Simulation summary

compound  case  functional  remark  intrinsic-atomic-orbital (IAO) charge of O (ground state) [e]
amorphous Al2O3 on β-Ga2O3(-201)  O atom (bonded to 3 Al at 1.77 to 1.82 Å; 2.3 Å from the defect's centre; 2.8 Å into the amorphous Al2O3 from the interface) at an O vacancy (charge +1; spin moment 1 μB; 4.4 Å into the amorphous Al2O3 from the interface) in a stack  HSE06 hybrid DFT  one small model of the interface; the glass has partly ordered  -0.90
HfO2/SiO2/(110) Si heterostructure  O atom (bonded to 2 Si at 1.57 to 1.59 Å with an angle of 161°; 2.3 Å from the defect's centre; 0.2 Å into the amorphous HfO2 from the SiO2/HfO2 interface nearest the channel's lower face) at interstitial H (charge -1; 0.3 Å into the amorphous HfO2 from the SiO2/HfO2 interface nearest the channel's lower face) in a stack  HSE06 hybrid DFT  one small model of the interface  -0.92
Si(001)–Si4O5N2 interface  O atom (bonded to 2 Si at 1.61 to 1.64 Å with an angle of 152°; 3.4 Å from the defect's centre; 0.6 Å into the amorphous Si4O5N2 from the interface) at an O vacancy with added H (charge +1; 0.1 Å into the Si from the interface) in a stack  HSE06 hybrid DFT  one small model of the interface  -0.89
SiO2 on Si(110)  O atom (bonded to 2 Si at 1.63 to 1.67 Å with an angle of 134°; 2.9 Å from the defect's centre; 0.3 Å into the amorphous SiO2 from the interface) at a Si dangling bond (backed by two O and one Si) with added OH (charge 0; 1.6 Å into the amorphous SiO2 from the interface) in a stack  HSE06 hybrid DFT  one small model of the interface  -0.91
Al2O3/Al0.25Ga0.75N(0001) interface  O atom (bonded to 4 Al at 1.88 to 2.17 Å; 2.4 Å from the defect's centre; 3.2 Å into the amorphous Al2O3 from the interface at the N face (000-1) of Al0.25Ga0.75N) at an O vacancy (charge 0; 1.7 Å into the amorphous Al2O3 from the interface at the N face (000-1) of Al0.25Ga0.75N) in a stack  HSE06 hybrid DFT  one small model of the interface; the glass has partly ordered; atoms move off their sites; a bond of the stack has broken  -0.85
nitrogen-containing SiO2 on the ±(0001) surfaces of 4H-SiC  O atom (bonded to 2 Si at 1.61 to 1.68 Å with an angle of 125°; 2.5 Å from the defect's centre; 0.9 Å into the amorphous SiO2 from the interface at the Si face (0001) of 4H-SiC) at an O vacancy with added H (charge +1; 0.8 Å into the amorphous SiO2 from the interface at the Si face (0001) of 4H-SiC) in a stack  HSE06 hybrid DFT  one small model of the interface; a lower structure may be missing  -0.87